crystal, symmetry, system, method, remark, result
AlRh, Pm-3m, "Cl bound to the Rh vacancy, chlorine with 8 Al and 5 Rh in its coordination shell", r²SCAN+rVV10 on rescaled r²SCAN geometries, "not checked against measurements; the small cell strains the interstitial, raising its energy", "E_b of interstitial Cl to the vacancy (no ZPE, E_b > 0 for attraction) 4.49 eV; trapping energy of interstitial chlorine at the vacancy (positive if trapping is favourable, including r2SCAN zero-point energy) 4.53 eV"
ScAl, Pm-3m, "Cl trapped at a vacancy of Al, Cl next to 1 Al and 4 Sc", DFT (r2SCAN), not checked against measurements, "E_b of interstitial Cl to the vacancy (no ZPE, E_b > 0 for attraction) 2.10 eV; E_bind(Cl_i–vacancy) incl. ZPE (attraction positive) 2.11 eV"